DFT results

ωB97M-V/C-PCM//B3LYP-D4 with no outer waters and a literature proton hydration energy run on aqueous-phase conversion of [BF₃(OH)]⁻ to [BOF₃]²⁻ with release of H⁺ (remark: the same calculation in ωB97M-V/SMD missed its lab check) finished: pKa at 25 °C = 33.4
scalar-relativistic CCSD(T) run on isolated system of one neutral hydrogen atom and one neutral strontium atom, lowest electronic state found, head-on collision, by centre-of-mass energy (remark: not checked against measurements) finished: distance of closest approach (at 3000 eV) = 0.0933 Å
LAK ΔSCF on r²SCAN geometries run on amorphous In-Ga-Zn-O (In:Ga:Zn = 1:1:2), Ga atom (neighbours O at 1.81, 1.88 and 1.96 Å; H at 1.57 Å; nearest metal Zn at 2.79 Å; 1.57 Å from the defect) at an O vacancy holding two H (charge 0; as two H on metals; the missing O was bonded to 1 In, 1 Ga and 2 Zn; nearest metals In at 1.9 Å, Zn at 2.4 Å, Zn at 2.4 Å, Ga at 2.7 Å and Zn at 3.4 Å) (remark: not checked against measurements; a learned potential made the glass; includes a lasting rearrangement of the glass) finished: core-level Ga 2p binding-energy shift (relative to its element's mean in the defect-free film) = 0.04 eV
HSE06 run on alpha-alumina, C-for-O substitution complexed with a N-for-O substitution, charge +2, spin 1/2, about C1 symmetry, nucleus: O with 4 Al at 1.84 to 1.96 Å, 2.64 Å from the atom with the most spin finished: isotropic ¹⁷O hyperfine coupling a = -11.2 MHz, axial ¹⁷O hyperfine coupling b (A∥ = a + 2b) = -4.29 MHz, quadrupole coupling eQVzz/h of ¹⁷O = 2.22 MHz, field-gradient asymmetry η = 0.67, net spin on the atom (in its Voronoi cell) = 0.025 electrons, net s spin on the atom (in its PAW sphere) = 0.001 electrons